First-principles data

Calculations on the barium actinium aluminum sulfide BaAcAlS4 (P21/m, #11) with r2SCAN+rVV10 yield a formation enthalpy of -2.2 eV/atom.
With DFT (r2SCAN), we obtain for Zn2Ga3Al6 (R-3m) a formation enthalpy of 0.1 eV/atom.
With DFT (r2SCAN), we obtain for the barium magnesium rhenium nitride Ba2MgRe2N6 (R-3m, #166) a formation enthalpy of -0.7 eV/atom.
Calculations on Tl2H2S (C2/m) with r2SCAN+rVV10 yield a formation enthalpy of -0.2 eV/atom.
With DFT (r2SCAN), we obtain for the titanium gallium carbide Ti6GaC4 (Cmcm, #63) a formation enthalpy of -0.9 eV/atom.
With DFT (r2SCAN), we obtain for the terbium rhodium germanide Tb2Rh3Ge5 (Ibam, #72) a formation enthalpy of -0.9 eV/atom.
Calculations on the Sr-Zn-Ga compound Sr2Zn2Ga (C2/m, #12) with DFT (r2SCAN) yield a formation enthalpy of -0.3 eV/atom.
With r2SCAN+U, we obtain for WP4O12 (C2/c, #15) a formation enthalpy of -2.3 eV/atom.